Computed values

compound; space group; system; method; remark; result
gamma-Cu₃Sn; -; -; PW91; -; "electronic density of states near the Fermi level (within about 0.2 eV) 0.214 states/eV per atom; average vF 12.37 10⁵ m/s"
Ti3MoS2Se6; P3m1; on the lattice of W3MoS2Se6; GGA-PBEsol; -; electronic density of states near the Fermi level (within about 0.4 eV) 0.426 states/eV per atom
LaYGa₂O₆; P4/mmm, no. 123; -; GGA-PBEsol; without LO-TO splitting; highest Γ-point phonon frequency 765 cm^-1
YSc₂N₃; P2₁/m, no. 11; -; r²SCAN; doubtful; electron band mass 0.23 m_e